First-principles data

Compound, Symmetry, Functional, Mean first-shell distance at the Lu site [Å]
monoclinic Lu2O3, C2/m, GGA-PBEsol, 2.263